{"compound": "melt-quenched amorphous InGaZnO4 (quench rate 270 K/ps)", "system": "Ga atom (bonded to 4 O at 1.82 to 1.89 Å) (the highest in coupling of 3 such), melt-quench model no. 6, without defects", "method": "HSE06 on r2SCAN geometries", "remark": "such values missed their lab check; a learned potential made the glass", "gallium-71 quadrupolar coupling C_Q [MHz]": 32.4}